Calculated properties

Crystal & System & Theory & Remark & Initial-state Zn 1s binding-energy shift (relative to its element's mean in the defect-free film) [eV] & Initial-state Zn 1s binding-energy shift (relative to the same atom without the defect) [eV] \\
\hline
amorphous InGaZnO4 (a-InGaZnO4) & Zn atom (bonded to 4 O; 3.46 Å from the defect) at an O vacancy holding one H (charge -1; as H on metal; the missing O was bonded to 2 In, 1 Ga and 1 Zn; nearest metals In at 2.1 Å, Ga at 2.1 Å, Zn at 2.2 Å, In at 2.3 Å and Zn at 3.3 Å) & DFT-r2SCAN & not checked against measurements; a learned potential made the glass; it may ionize in a larger cell; metals trap two of the electrons, and in HSE06 such forms are almost never as stable as charge +1; without the cell's charged background, about 0.2 eV higher per unit of positive charge; with the core hole its sign may differ & 0.09 & 0.01 \\